DFT results

Crystal & System & Theory & Remark & Result \\
\hline
amorphous In-Ga-Zn oxide (In:Ga:Zn = 3:2:1) & O atom (neighbours Ga at 1.93 Å (which has 4 O), In at 2.04 Å (4 O), In at 2.20 Å (5 O), In at 2.50 Å (5 O); 2.03 Å from the defect) at an O vacancy (charge +2; the missing O was bonded to 1 In, 1 Ga and 1 Zn; nearest metals Ga at 2.1 Å, Zn at 2.1 Å, In at 2.2 Å, Ga at 3.1 Å and Ga at 3.3 Å) & r²SCAN & such values missed their lab check; a learned potential made the glass & quadrupole coupling C_Q of ¹⁷O 2.46 MHz; field-gradient asymmetry η 0.50 \\
elementary step RuF5* → RuF4* + F* on Si-covered Ru(0001) with 11.8 preadsorbed Si atoms per nm² & supercell area of 1.02 nm² & optB88-vdW//rev-vdW-DF2 & the same calculation in rev-vdW-DF2 missed its lab check on clean surfaces' barriers; the layer has a lower arrangement that the search missed; an earlier saddle may be higher; a reactant or product has no intact minimum; further bonds break past the saddle; it binds differently on the clean surface & energy of the transition state less that on the clean surface, both relative to the gas -0.48 eV \\
clean (110) surface of molybdenum & surface Mo atom (bonded to 10 Mo, and to N and Si of the adsorbate; 0.1 Å above the adsorbate-free surface's top heavy atom) beside reacted SiH3(NEt2) (split into C4H11NSi (on Mo) and 2 × H (on Mo)), surface concentration Γ = 0.89 nm⁻² & r2SCAN+rVV10 & other products may be lower & shortest bond length Mo-Mo 2.67 Å; longest bond length Mo-Mo 3.19 Å; bond length Mo-N (to the adsorbate) 2.30 Å; bond length Mo-Si (to the adsorbate) 2.71 Å \\
α-cristobalite SiO$_{2}$(101) with a single-silanol density of 4.9 nm⁻² & reaction O-H* + SiMe2(OMe)2 → O-SiMe2(OMe)* + MeOH (first ligand exchange), cell area 1.63 nm² & r2SCAN+rVV10 & - & lower bound on the transition state's imaginary frequency 525 cm-1 \\